formula & space group & case & functional & result \\
\hline
CoPtAl2 & P2/m & - & LDA & density of states within about 0.4 eV of the Fermi energy 0.431 states/eV per atom \\
MnFeTi4O8 & F-43m & biaxial ε∥ = -1%, (001) plane & PBE & density of states within about 0.4 eV of the Fermi energy 0.592 states/eV per atom; near-EF spin polarization -51.05 %; largest single-site spin moment (m_max) 4.223 μ_B \\
MgTi2O4 & Fd-3m & under 2.5 GPa pressure & LDA & density of states within about 0.4 eV of the Fermi energy 0.544 states/eV per atom \\
VSe2 & P-3m1 & +4.5% shear strain between [11-20] and [1-100] & PBE+D3(BJ) & density of states within about 0.4 eV of the Fermi energy 0.634 states/eV per atom; largest single-site spin moment (m_max) 0.513 μ_B; shear stress 2.543 GPa \\